Calculated properties

Calculations on Si3Ge (P-4m2) with Bi on 4.17% of the Si sites (1.5×10²¹ cm⁻³) (ordered alloy, periodic array of neutral dopants, site beside 2 Si and 2 Ge, at the undoped r2SCAN lattice, site symmetry mm2, no spin-orbit coupling) with r²SCAN (remark: the same calculation in HSE06 missed its lab check; another form is close in energy, and other methods may prefer it; the sampled k-points may miss some valleys) yield a m*e,opt of the undoped host at matched carrier density with jellium compensation of 0.461 m_0 and an unscreened Drude plasma energy with the dopants replaced by jellium at the same free-electron density of 2.12 eV.
Calculations on B-doped Si (Fd-3m, 3.9×10²⁰ cm⁻³, 0.781 at.% substitutional B) (neutral dopants on a regular lattice, r2SCAN cell of the dopant-free crystal, SOC off) with TASK on r²SCAN geometries (remark: the same calculation in HSE06 missed its lab check) yield a m_opt (pristine host, rigid-band model, equal hole density) of 0.313 m_0 and a bare plasma frequency ωp of the pristine host under rigid-band p-type doping to the same carrier density of 1.31 eV.